Computed values

r2SCAN predicts that Bi2Si3O9 [P63/m] has a shear modulus of 46 GPa and a Young modulus of 109 GPa. r2SCAN+rVV10 gives Sr3Zn2As2S2 [R-3m] a shear modulus of 37 GPa and a Young modulus of 93 GPa. PBEsol gives rhenium aluminum silicide (ReAlSi) [I4mm] a shear modulus of 176 GPa and a Young modulus of 418 GPa. r2SCAN gives L10 MnPd [P4/mmm] a shear modulus of 73 GPa and a Young modulus of 188 GPa. r2SCAN predicts that Na3Li2NbO4(O2) [C2/c] has a shear modulus of 22 GPa and a Young modulus of 57 GPa. r2SCAN predicts that Ba4CoTa2NbO12 [R-3m] has a shear modulus of 76 GPa and a Young modulus of 193 GPa. r2SCAN predicts that Co2SiP5 [C2/m] has a shear modulus of 99 GPa and a Young modulus of 243 GPa. r2SCAN+U gives sodium manganese iron oxide (NaMn2FeO6) [C2/m] a shear modulus of 41 GPa and a Young modulus of 102 GPa. r2SCAN+rVV10 predicts that GaAl3Sb2As2 [C2] has a shear modulus of 38 GPa and a Young modulus of 97 GPa. r2SCAN gives KMo4Se2S6 [P-1] a shear modulus of 21 GPa and a Young modulus of 53 GPa. r2SCAN predicts that yttrium scandium silicide (Y2ScSi2) [Immm] has a shear modulus of 61 GPa and a Young modulus of 147 GPa. r2SCAN gives NiZn3 intermetallic [I4/mmm] a shear modulus of 37 GPa and a Young modulus of 101 GPa. r2SCAN gives lanthanum molybdenum boride (LaMoB4) [Pbam] a shear modulus of 169 GPa and a Young modulus of 393 GPa. r2SCAN+rVV10 predicts that GeNb2Mo2S8 [Imm2] has a shear modulus of 48 GPa and a Young modulus of 121 GPa. r2SCAN gives thallium tantalum oxide (Tl2Ta4O11) [C2221] a shear modulus of 62 GPa and a Young modulus of 167 GPa. r2SCAN predicts that cesium copper sulfide (Cs2Cu6S5) [I4/mmm] has a shear modulus of 24 GPa and a Young modulus of 61 GPa.